Calculated properties

Q: What does BEEF-vdW on rev-vdW-DF2 geometries give for an ordered monolayer of the amine C8H19N (R-NH2 → RNH2*, R = octyl) on bare Cu(110) (3.72 molecules per nm², 1 per cell) (remark: this kind of calculation missed its lab check; such changes were mostly too negative; a thicker slab binds a little more weakly)?
A: The change in work function after coating (Δφ) is -2.02 eV.

Q: What does ωB97X-D3(BJ) give for the gas-phase protolysis Cu(hfac)(cod) + CH3OH → Cu(CH3O)(cod) + Hhfac (Hhfac: hexafluoroacetylacetone (enol), cod: 1,5-cyclooctadiene, hfac: hexafluoroacetylacetonate)?
A: The S(products) − S(reactants) at 298 K and 1 bar is 29.9 J/(mol K) and the vibrational zero-point term in Δ_rH is 0.4 kJ mol⁻¹.

Task: estimate the LC-ωPBE-D3(BJ)/SMD//B3LYP-D4 result for the reaction of HF with In(OH)2(H2O)–OIn(OH)2(H2O) (model compound for In2O3) that cleaves the In–O linkage in aqueous solution (with 3 extra explicit water molecules and 1 M etchant, route where the new group first attaches to the metal) (remark: this method missed its lab check; the metal has fewer neighbors than in many solids, so may react far more easily than its film; the metal may hold too few waters; ωB97M-V's barriers on metals are below measured ones; forms with a further bridge, which can be much lower, were left out).
Answer: Δ‡G at 25 °C (greatest increase from the reactants or any preceding local minimum) 37.0 kJ mol⁻¹ and per-bond log10 TST rate (rate in s⁻¹) for 1 M etchant at T = 25 °C 6.3

Task: estimate the r2SCAN-D4/SMD//B3LYP-D4 with 12 explicit outer waters result for [Cd(C6H5O2)(H2O)4]⁺ = [Cd(C6H4O2)(H2O)3] + H2O + H⁺ (aqueous) (ligand, in any protonation state: catecholate) (remark: the same calculation in ωB97M-V/SMD missed its lab check; the method's mean absolute error on like measurements is 2.6 log units).
Answer: ionisation constant pKa at 25 °C 4.4

Task: estimate the r2SCAN on r2SCAN+rVV10 geometries result for intact adsorbed Sn(NMe2)4 on clean m-HfO2(-111) (adsorbate coverage of 0.76 per nm²).
Answer: adsorbate-induced vacuum level shift relative to the adsorbate-free surface -0.38 eV

Task: estimate the transition-state theory with Eckart tunneling on PBE0-D3(BJ)//ωB97X-D3(BJ) result for the homogeneous gas reaction SiCl(CH3)3 + Br → SiCl(CH2)(CH3)2 + HBr (abstraction by Br) (remark: a lower saddle may exist).
Answer: log10 k at 100 °C (high-pressure limit, k in cm³ molecule⁻¹ s⁻¹) -17.2, log10 k at 200 °C (high-pressure limit, k in cm³ molecule⁻¹ s⁻¹) -15.9, log10 k at 300 °C (high-pressure limit, k in cm³ molecule⁻¹ s⁻¹) -15.1 and log10 k at 400 °C (high-pressure limit, k in cm³ molecule⁻¹ s⁻¹) -14.4

Task: estimate the DD-RSH-CAM result for a germanium substitutional on phosphorus (Ge_P) in AlGa3P4 (#215) (alloy with an ordered atomic arrangement).
Answer: nearest-neighbor Ge-Ga distance (charge state +1) 2.44 angstrom, off-center displacement of Ge (charge state +1) 0.08 angstrom, nearest-neighbor Ge-Ga distance (charge state 0) 2.41 angstrom, off-center displacement of Ge (charge state 0) 0.10 angstrom, nearest-neighbor Ge-Ga distance (charge state -1) 2.39 angstrom and off-center displacement of Ge (charge state -1) 0.02 angstrom

Q: What does PBEsol on r2SCAN geometries give for an yttrium substitutional on zirconium (Y_Zr) in zirconium boride (#191) (chemical potentials bounded by the elemental phases or spontaneous vacancy formation, competing compounds not considered) (remark: not checked against measurements; may not be converged with the cell's size)?
A: The Y impurity formation energy in the Zr-rich limit, referenced to bulk Y is 1.22 eV and the Y impurity formation energy in the B-rich limit, referenced to bulk Y is -2.02 eV.

Task: estimate the r2SCAN+rVV10 result for a free-standing GeO2(110) thin film (rutile, P42/mnm, 4 cation layers) (2×1 in-plane cell, uptake of 2 NH3 per face per 36 Å²) (remark: not checked against measurements).
Answer: in-plane surface stress τ in the direction of the 5.75 Å cell vector (positive in tension) -2.51 N/m, τ_⊥ (surface stress normal to the 5.75 Å cell edge, tension positive) -0.37 N/m and absolute in-plane shear surface stress parallel to the 5.75 Å cell edge 0.00 N/m

Task: estimate the LC-ωPBE-D3(BJ)/SMD//B3LYP-D4 with no outer waters result for the aqueous conversion of [Cr(C2H8NO)(OH)(H2O)4]³⁺ (octahedral, quartet, ligand bound by 1 alcohol OH, protonated at amine N and coordinated alcohol O) to [Cr(C2H7NO)(H2O)4]³⁺ (octahedral, quartet, ligand bound by 1 alcohol OH and 1 amine N, protonated at coordinated alcohol O) (balanced by liquid water; ligand, in any protonation state: ethanolamine) (remark: not checked against measurements).
Answer: standard Gibbs energy change (ΔG°, 25 °C) -3.8 kJ mol⁻¹

Task: estimate the PBE0-D3(BJ)//ωB97X-D3(BJ) result for the reactant complex of the gas-phase protolysis Mo(N(CH3)2)4 + CH3CH(CH3)OH → Mo(CH3CH(CH3)O)(N(CH3)2)3 + HN(CH3)2 (S = 0) (remark: not checked against measurements).
Answer: ΔH(298 K) relative to separated reactants -27.9 kJ mol⁻¹

Q: What does ωB97M-V/SMD//B3LYP-D4 give for the aqueous cleavage of the Ge-O bond of GeH(SiH3)2-OH (a cluster model of SiGe) by HF2⁻ (3 further explicit waters, etchant at 1 mol/L, associative path) (remark: this method missed its lab check; no saddle was found, so a constrained structure stands in for it)?
A: The E_el(TS1, Ge-F formation) − E_el(separated reactants) is -5.5 kJ mol⁻¹ and the relative electronic energy of TS3 (Ge-O scission, separated reactants set to zero) is -31.1 kJ mol⁻¹.

Q: What does r2SCAN+rVV10//rev-vdW-DF2 give for the surface reaction Si3H8* → SiH3SiH2SiH2* + H* over NiSi(111) (Ni/Si termination) at a Me-amd coverage of 1.9 per nm² (1.54 nm² cell, Me-amd: N,N'-dimethylacetamidinate) (remark: the same calculation in rev-vdW-DF2 missed its lab check on clean surfaces' barriers; the layer rearranges into a higher form than its reference, and a lower one may exist; the search may have missed a lower arrangement of the layer; the saddle is mainly another motion than the bond's breaking; a reactant or product has no intact minimum)?
A: The transition-state energy relative to the gas-phase reactant is -0.07 eV.

Q: What does HSE06 give for a phosphorus substitutional on sulfur (P_S) in zinc-blende ZnS (remark: not checked against measurements)?
A: The zero-phonon line (ZPL) for electron capture at q = 0 is 2.39 eV, the d_FC (electron capture, initial charge state 0) is 0.47 eV, the mean phonon energy E_ph for capture of an electron by the 0 charge state is 32 meV, the lower bound on the HR factor for electron capture at charge 0 is 14.8, the classical nonradiative multiphonon (NMP) barrier for electron capture in charge state 0 is 1.98 eV and the PL peak position for radiative electron capture by the 0 charge state is 1.93 eV.

Task: estimate the r2SCAN+rVV10 result for a Pca2_1 Hf0.5Zr0.5O2(111) ferroelectric capacitor with Rh(111) electrodes under short-circuit boundary conditions (6 cation planes thick, ordered alloy, fcc Rh strained to fit the film, abrupt single-domain model, polarization counted from cubic fluorite, with 1/2 O removed and 1/2 N added for each outermost cation at its top interface, polarized away from the top interface) (remark: not checked against measurements).
Answer: shift in the top-electrode electron injection barrier, referenced to the stoichiometric interface -0.20 eV

Q: What does r2SCAN+rVV10 give for the etch step (*Ge)GeF3 + H2O(g) → *GeH + GeF3(OH)(g) (H2O breaking the last Ge-Ge back bond; once the site has reacted with 2 HF) on H-covered Ge(111) with one adatom bound to each topmost Ge (in-plane cell area of 1.25 nm²) (remark: its k-points omit Γ, so the gap may be too wide; may include the relief of strain in an etched pit)?
A: The highest occupied orbital energy ε_HOMO of the slab relative to E_vac (post-step, any volatile product removed) is -4.71 eV and the lowest unoccupied energy level of the slab relative to vacuum after the reaction step and removal of any gaseous product is -3.15 eV.